Calculated properties

[r2SCAN meta-GGA] Fe8Ir in #139, (100) facet, 8.5 Å thick: work function = 3.79 eV
[HISS] BiMg5Rh6 in #65, (010) facet, 19.8 Å thick: work function = 4.22 eV
[DFT (PBEsol)] NbO3Sr in #62, (100) facet, 5.7 Å thick: work function = 2.47 eV
[r2SCAN meta-GGA] PtRh2Ru in #139, (100) facet, 3.8 Å thick: work function = 5.33 eV
[N12] Br2Cl4Cs2Ir in #139, (100) facet, 3.7 Å thick: work function = 5.66 eV
[HSE06 hybrid DFT] SrPd2Al in Pmmn, (010) surface, 13.8 Å film: work function = 3.51 eV
[MS1] Sc2Si3 in #43, (100) facet, 4.5 Å thick: work function = 3.18 eV
[HSE06 hybrid DFT] ordered InP0.5Sb0.5 in #11, (010) facet, 8.3 Å thick: work function = 4.39 eV
[BEEF-vdW] Cd2Th in #191, (11-20) facet, 7.5 Å thick: work function = 4.10 eV
[vdW-DF-cx] AuCu2Zn, (100)-oriented film, slab thickness of about 8 Å: work function = 4.24 eV
[DFT-LDA] platinum monoboride in #164, (11-20) facet, 9.2 Å thick: work function = 5.42 eV
[HSEsol] Bi4CaY3 in #13, (010) facet, 8.8 Å thick: work function = 4.39 eV